Ta3Nb2C5 [No. 12] was studied in r2SCAN meta-GGA, where its density of states within about 0.4 eV of the Fermi energy equals 0.313 states/eV per atom.
Within GGA-PBE, ZnGeAs2 [No. 160] is found to have a density of states within about 0.4 eV of the Fermi energy of 0.158 states/eV per atom.
Within PBE+D3(BJ), a neutral O interstitial in Ta2WMoS8 [Pmm2] (24-atom cell) (remark: doubtful: the cell, or its vacuum, may be too small for this result) is found to have a density of states within about 0.4 eV of the Fermi energy of 0.222 states/eV per atom.
CoNiSi4 [No. 123] was studied in PBE+rVV10L, where its density of states within about 0.4 eV of the Fermi energy equals 0.191 states/eV per atom.
Within PBE+D3(BJ), the neutral V_Te defect (site 3 of 5) in WMo3Se3Te5 [No. 6] (24-atom supercell) is found to have a density of states within about 0.4 eV of the Fermi energy of 0.410 states/eV per atom.
Fe3Co2Ni [P4/mmm] was studied in WC, where its density of states within about 0.4 eV of the Fermi energy equals 1.034 states/eV per atom, its spin polarisation of the electronic states near the Fermi level equals -68.20 % and its maximum spin magnetic moment on a single atom equals 2.735 μ_B.
Ag6InSn [No. 123] was studied in GGA-PBE (remark: doubtful), where its density of states within about 0.4 eV of the Fermi energy equals 0.282 states/eV per atom.
CoNi2Si6 [No. 164] was studied in DFT-LDA (remark: doubtful), where its density of states within about 0.4 eV of the Fermi energy equals 0.233 states/eV per atom.
Within GGA-PBEsol, the Cd_Al defect (next to 9 Al and 2 Ru) in RuCuAl12 [No. 38] (on 1 of 48 sublattice sites) is found to have a density of states within about 0.4 eV of the Fermi energy of 0.398 states/eV per atom.
Within PBE+D3(BJ), SnSiGe2S4Se4 [Pm] is found to have a density of states within about 0.4 eV of the Fermi energy of 0.157 states/eV per atom, a GH of 22.29 GPa, a Young's modulus (Voigt–Reuss–Hill average) of 56.07 GPa, a highest Gamma-point phonon wavenumber of the calculated cell of 433.6 cm-1, a ΔE_mix vs. P21/m SnGeS2Se2 and P21/m SiGeS2Se2 of 17.14 meV/atom and a Poisson's ratio (Hill) of 0.258.
Within DFT-LDA, eta2-AlCu [C2/m] is found to have a density of states within about 0.4 eV of the Fermi energy of 0.207 states/eV per atom.
Within WC, BaCaPd4As4 [No. 139] is found to have a density of states within about 0.4 eV of the Fermi energy of 0.447 states/eV per atom.